[PET-OMat-S (machine-learned potential)] Cs2Sn2Cl3Br3 [Pmmm, orthorhombic]: energy relative to the P-4m2 order = -2.977 meV/atom
[PET-OMat-S (machine-learned potential)] ordered In0.25Ga0.75Sb [I-42m, tetragonal], Fmm2 atomic arrangement: energy relative to the P-4m2 order = -1.219 meV/atom
[Stillinger-Weber (force field)] ordered Hg0.5Cd0.5Te [Ima2, orthorhombic]: energy relative to the P-4m2 order = 0.008 meV/atom
[MACE-MPA-0 (machine-learned potential)] TiSi3O8 [P-4m2], Pmm2 order: energy relative to the P-4m2 order = 0.000 meV/atom